Compound	Space group	Functional	Formation energy [eV/atom]
CsRbAg2BrCl3	Cm	r²SCAN	-1.42